First-principles data

amorphous TiO2, interstitial Cl, mean over sites by HSE06 (remark: this method failed its lab check; a learned potential made the glass) → effective correlation energy U for charge state 0 -1.25 eV
melt-quenched amorphous SiO$_{2}$, P-on-Si substitution (P$_{Si}$), mean over sites by HSE06 (remark: this method failed its lab check; a learned potential made the glass; HSE06 spreads holes too much in silica) → effective correlation energy U for charge state 0 -0.75 eV
melt-quenched amorphous ZrO$_{2}$, Au-on-Zr substitution (Au$_{Zr}$), mean over sites by HSE06 (remark: this method failed its lab check; a learned potential made the glass) → effective correlation energy U for charge state -1 1.88 eV, effective correlation energy U for charge state -2 -0.47 eV
amorphous Zr2Al2O7, interstitial Cl, mean over sites by HSE06 (remark: this method failed its lab check; a learned potential made the glass) → effective correlation energy U for charge state 0 -0.92 eV